DFT results

rev-vdW-DF2 predicts that Ir(CH2CHCHCH2)Cp adsorbed on Ir(211) precovered with 7.7 CO per nm² (surface cell area 1.82 nm²) (remark: this method missed its lab check on clean surfaces) has a formation energy (against Ir(CH2CHCHCH2)Cp(g)) of -2.87 eV and a weakening of adsorption relative to the clean surface (positive if weaker) of 1.59 eV.

HISS predicts that the Ga_As centre near the interface of HfO2-capped GaAs(110) (3.1 Å into the GaAs from interface 1, the upper (110) face of GaAs against HfO2, at a site bonded to 4 Ga, Fermi level at the VBM of GaAs, against α-Ga and grey As) (remark: one site in one model; includes a wider rearrangement of the stack; not converged with the cell's size; a hybrid's energy for a metal is a doubtful reference; not checked against measurements) has a formation energy of the +2 charge state of 1.71 eV.